the reaction Ru(cymene)(tmm)(g) + 14 HCOOH(g) → Ru(s) + 28 CO(g) + 24 H2(g), cymene: p-cymene, tmm: trimethylenemethane; ωB97M-V with measured sublimation enthalpies (remark: this method missed its lab check); reaction enthalpy at 298 K 22.13 eV
the reaction Ir(EtCp)(CO)2(g) → Ir(s) + cyclo[C(CHCH3)CHCHCHCH](g) + 2 CO(g) + 1/2 H2(g); CCSD(T) with measured sublimation enthalpies; reaction enthalpy at 298 K 2.09 eV
reaction Mo(CH2CHCH2)4(g) + (CH3)2NNH2(g) → Mo(s) + 11/3 CH3CHCH2(g) + CH3NCH2(g) + HCN(g); ωB97M(2) with measured sublimation enthalpies (remark: the same calculation in ωB97M-V missed its lab check); reaction enthalpy at 298 K -0.88 eV
reaction Rh(EtCp)(chd)(g) + 13/2 N2H4(g) → Rh(s) + 13 HCN(g) + 15 H2(g), chd: 1,3-cyclohexadiene; CCSD(T) with measured sublimation enthalpies; reaction enthalpy at 298 K 9.27 eV